Calculated properties

Task: estimate the r²SCAN+U result for LaMnF6 in P4/nmm.
Answer: ρ_calc 3.95 g/cm³ and energy above the convex hull of competing phases 161 meV per atom

Task: estimate the r²SCAN result for MgNb2Si in Pmc21.
Answer: ρ_calc 5.50 g/cm³, cohesion energy 5.26 eV per atom and DOS at EF 0.385 per eV per atom

Task: estimate the r²SCAN result for Li2SiF6 in P321.
Answer: ρ_calc 2.99 g/cm³, energy above the convex hull of competing phases -78 meV per atom and cohesion energy 4.84 eV per atom
In experiments on Li2SiF6 (P321), the density is 2.8 g/cm³ (hexagonal).

Q: What does r²SCAN give for VPdGe2 in P21/m?
A: The ρ_calc is 7.92 g/cm³, the energy above the convex hull of competing phases is 128 meV per atom, the cohesion energy is 4.38 eV per atom and the DOS at EF is 0.27 per eV per atom.

Task: estimate the r²SCAN result for Na4Cu2NiF10 in P21.
Answer: ρ_calc 3.86 g/cm³, energy above the convex hull of competing phases 19 meV per atom and cohesion energy 3.95 eV per atom

Q: What does r²SCAN give for AlBN2 in P21?
A: The ρ_calc is 2.93 g/cm³, the energy above the convex hull of competing phases is 55 meV per atom and the cohesion energy is 6.29 eV per atom.

Q: What does r²SCAN give for SrHgPb in P63mc?
A: The ρ_calc is 9.00 g/cm³, the cohesion energy is 2.28 eV per atom and the DOS at EF is 0.122 per eV per atom.

Q: What does r²SCAN give for kappa-Al2O3?
A: The ρ_calc is 3.77 g/cm³, the energy above the convex hull of competing phases is 25 meV per atom and the cohesion energy is 6.42 eV per atom.
In experiments on it, the density is 3.72 g/cm³ (κ). In experiments on Al2O3 (phase not stated), the cohesive energy is 3060 kJ/mol (enthalpy of atomization).

Task: estimate the r²SCAN result for melilite-type Sr2MgGe2O7.
Answer: ρ_calc 4.27 g/cm³, energy above the convex hull of competing phases -10 meV per atom and cohesion energy 5.36 eV per atom

Q: What does r²SCAN give for Sc6TcO12 in R-3?
A: The ρ_calc is 4.34 g/cm³ and the cohesion energy is 6.74 eV per atom.

Q: What does r²SCAN give for perovskite MgNi3C?
A: The ρ_calc is 6.51 g/cm³, the cohesion energy is 4.77 eV per atom and the DOS at EF is 0.962 per eV per atom.

Task: estimate the r²SCAN+rVV10 result for Y2MnBBi in P-1.
Answer: ρ_calc 6.67 g/cm³, energy above the convex hull of competing phases 215 meV per atom, cohesion energy 4.68 eV per atom and DOS at EF 0.46 per eV per atom

Q: What does r²SCAN give for CsCl-type TiCo?
A: The ρ_calc is 6.65 g/cm³, the energy above the convex hull of competing phases is -78 meV per atom, the cohesion energy is 5.11 eV per atom and the DOS at EF is 0.58 per eV per atom.

Task: estimate the r²SCAN+rVV10 result for SiAs2Se7 in P21/c.
Answer: ρ_calc 4.43 g/cm³, energy above the convex hull of competing phases 15 meV per atom and cohesion energy 3.19 eV per atom

Task: estimate the r²SCAN+rVV10 result for ZrNi3P in I4/mmm.
Answer: ρ_calc 7.71 g/cm³, cohesion energy 5.52 eV per atom and DOS at EF 0.271 per eV per atom

Task: estimate the r²SCAN result for GaZrO4 in P21/c.
Answer: ρ_calc 5.16 g/cm³, energy above the convex hull of competing phases 165 meV per atom and cohesion energy 5.89 eV per atom

Task: estimate the r²SCAN+rVV10 result for Sc2SnO5 in P63/mmc.
Answer: ρ_calc 4.27 g/cm³, energy above the convex hull of competing phases 283 meV per atom and cohesion energy 6.16 eV per atom

Task: estimate the r²SCAN+rVV10 result for AlNb2Ir2Te7 in Pmn21 (spin-unpolarized).
Answer: ρ_calc 7.91 g/cm³, cohesion energy 4.63 eV per atom and DOS at EF 0.286 per eV per atom

Task: estimate the r²SCAN result for MgGa2GeO6 in R-3m.
Answer: ρ_calc 5.20 g/cm³, energy above the convex hull of competing phases 188 meV per atom and cohesion energy 4.86 eV per atom

Task: estimate the r²SCAN result for Ba2YGaTe5 in Cmc21.
Answer: ρ_calc 5.44 g/cm³, energy above the convex hull of competing phases 7 meV per atom and cohesion energy 4.04 eV per atom

Q: What does r²SCAN+rVV10 give for MgAuInSe2 in P21/m?
A: The ρ_calc is 7.34 g/cm³, the energy above the convex hull of competing phases is 44 meV per atom, the cohesion energy is 3.55 eV per atom and the DOS at EF is 0.09 per eV per atom.

Task: estimate the r²SCAN result for Fe3CoAs4 in Pm.
Answer: ρ_calc 7.87 g/cm³, energy above the convex hull of competing phases 61 meV per atom, cohesion energy 3.89 eV per atom and DOS at EF 0.34 per eV per atom

Task: estimate the r²SCAN+rVV10 result for zinc blende LiF.
Answer: ρ_calc 2.21 g/cm³, energy above the convex hull of competing phases 56 meV per atom and cohesion energy 4.40 eV per atom
As measured, LiF (Fm-3m) has a cohesive energy of 203.8 kcal/mol. As measured, LiF (NaCl type, Fm-3m) has a density of 2.64 g/cm³.

Task: estimate the r²SCAN result for CuSn in Cmcm.
Answer: ρ_calc 8.31 g/cm³, cohesion energy 3.48 eV per atom and DOS at EF 0.31 per eV per atom